DFT results

cubic CeAgCd₂ (space group Fm3̄m) by PBEsol -> magnetic moment 0.18 μB/atom